NiRuW2 (P4/mmm, #123), iridium-on-ruthenium substitution (IrRu), on 1 of 8 sublattice sites by r2SCAN meta-GGA -> substitutional energy -0.6 eV
Au2RhSc (P4/mmm, #123), niobium-on-scandium substitution (NbSc), on 1 of 8 sublattice sites by HSE06 hybrid DFT -> substitutional energy 3.1 eV
cinnabar-type HgSe (P3221, #154), lead-on-mercury substitution (PbHg), on 1 of 12 sublattice sites by optB88-vdW (remark: doubtful: it includes the strain energy of another functional's geometry) -> substitutional energy -0.5 eV
HfCa2O4 (Pbam, #55), zirconium-on-hafnium substitution (ZrHf), on 1 of 4 sublattice sites by r2SCAN+D3(BJ) -> substitutional energy 0.2 eV
In9Mg2Sr (P4/mmm, #123), lithium-on-magnesium substitution (LiMg), on 1 of 8 sublattice sites by PET-OMat-S (machine-learned potential) -> substitutional energy -0.3 eV
NbZr3Te8 (R-3m, #166), antimony-on-niobium substitution (SbNb), on 1 of 4 sublattice sites by PET-OMat-S (machine-learned potential) (remark: doubtful: it includes the strain energy of another functional's geometry) -> substitutional energy 1.5 eV
Au4Y2MgCa (R-3m, #166), titanium-on-calcium substitution (TiCa), on 1 of 4 sublattice sites by rev-vdW-DF2 (remark: doubtful: it includes the strain energy of another functional's geometry) -> substitutional energy 1.1 eV
Al3In2PAs4 (I-4m2, #119), antimony-on-arsenic substitution (SbAs) (site 1 of 2), on 1 of 12 sublattice sites by r2SCAN meta-GGA -> substitutional energy 0.8 eV
Ba3SiO5 (I4/mcm), Sr substituting for Ba (8-fold site), 1 in 12 by r2SCAN+D3(BJ) (remark: doubtful: it includes the strain energy of another functional's geometry) -> substitutional energy -0.2 eV
Sn3SeTe2 (P-3m1, #164), chlorine-on-selenium substitution (ClSe), on 1 of 4 sublattice sites by PET-OMat-S (machine-learned potential) -> substitutional energy -0.3 eV
Ca2MgPt4Al3 (P-4m2), Ag substituting for Mg, 1 in 4 by HSE06 hybrid DFT -> substitutional energy 1.0 eV
SrSiO3 (P-1, #2), yttrium-on-strontium substitution (YSr) (site 3 of 3), on 1 of 6 sublattice sites by DFT (PBEsol) -> substitutional energy 1.4 eV
YSc3In2N6 (P-3m1), Sn substituting for In, 1 in 8 by DFT (PBEsol) -> substitutional energy 0.3 eV
Al7Ag5 (P2/m, #10), tin-on-aluminum substitution (SnAl) (next to 7 Ag and 5 Al), on 1 of 14 sublattice sites by DFT-LDA (remark: doubtful: it includes the strain energy of another functional's geometry) -> substitutional energy 0.6 eV
Ga4PtRu3 (R-3m, #166), germanium-on-gallium substitution (GeGa) (14-fold site), on 1 of 16 sublattice sites by HSE06 hybrid DFT -> substitutional energy 0.2 eV
Ga4NPAs2 (Pmm2, #25), sulfur-on-phosphorus substitution (SP), on 1 of 4 sublattice sites by HSE06 hybrid DFT -> substitutional energy -0.1 eV
Ta2BaO6 (C2/m, #12), molybdenum-on-tantalum substitution (MoTa), on 1 of 12 sublattice sites by DFT (PBEsol) -> substitutional energy 3.8 eV
Cu3MgCa2As4 (C222, #21), silver-on-copper substitution (AgCu) (4-fold site), on 1 of 9 sublattice sites by r2SCAN meta-GGA -> substitutional energy 0.0 eV
Ru4MnGe3 (I4/mmm, #139), aluminum-on-germanium substitution (AlGe) (14-fold site), on 1 of 12 sublattice sites by PET-OMat-S (machine-learned potential) -> substitutional energy -1.1 eV
In3Pd12Hf (P4/mmm, #123), silver-on-palladium substitution (AgPd) (site 2 of 5), on 1 of 24 sublattice sites by PET-OMAD-S (machine-learned potential) -> substitutional energy 0.3 eV
Sc2S3 (Fddd, #70), gold-on-scandium substitution (AuSc) (site 1 of 2), on 1 of 16 sublattice sites by r2SCAN+D3(BJ) -> substitutional energy 6.8 eV
Nb2MoSe2Te4 (P3m1), S substituting for Te (site 3 of 4), 1 in 16 by r2SCAN+SOC (remark: doubtful: it includes the strain energy of another functional's geometry) -> substitutional energy -1.3 eV
Ag3Pt (Pm-3m, #221), scandium-on-silver substitution (ScAg), on 1 of 24 sublattice sites by r2SCAN meta-GGA -> substitutional energy -2.5 eV
delafossite CuAlO2 (R-3m), Hg substituting for Al, 1 in 7 by r2SCAN meta-GGA (remark: doubtful) -> substitutional energy 9.3 eV
Mn2Rh3Sb (P-3m1), Cu substituting for Mn, 1 in 12 by DFT-LDA (remark: doubtful: it includes the strain energy of another functional's geometry) -> substitutional energy -0.6 eV
Pt9Sc2Y (P4/mmm, #123), tantalum-on-scandium substitution (TaSc), on 1 of 4 sublattice sites by DFT (PBEsol) -> substitutional energy 0.7 eV
Zn6W (Fm-3m, #225), silver-on-zinc substitution (AgZn), on 1 of 24 sublattice sites by DFT (PBEsol) -> substitutional energy 1.0 eV
Sb2STe2 (Cm, #8), phosphorus-on-sulfur substitution (PS) (3-fold site), on 1 of 6 sublattice sites by HSE06+D3(BJ) -> substitutional energy 1.1 eV
Ni2Zr2P3 (P-1, #2), platinum-on-nickel substitution (PtNi) (site 1 of 2), on 1 of 8 sublattice sites by DFT-LDA (remark: doubtful: it includes the strain energy of another functional's geometry) -> substitutional energy 0.6 eV
Ga5AlN3As3 (P3m1), Si substituting for Ga (site 5 of 5), 1 in 15 by SOGGA11 -> substitutional energy -0.1 eV
Hf4Se7Te (P3m1, #156), arsenic-on-selenium substitution (AsSe) (site 6 of 7), on 1 of 21 sublattice sites by HSE06+D3(BJ) (remark: doubtful: it includes the strain energy of another functional's geometry) -> substitutional energy 2.4 eV
perovskite GaYO3 (Pnma, #62), cadmium-on-yttrium substitution (CdY), on 1 of 8 sublattice sites by DFT-LDA (remark: doubtful: it includes the strain energy of another functional's geometry) -> substitutional energy 8.7 eV